Simulation summary

2H-MoSe2, cobalt-for-molybdenum substitution
functional: HSE06 hybrid DFT
remark: this method missed its lab check on levels
emission width at 300 K (hole capture at charge -2): 0.20 eV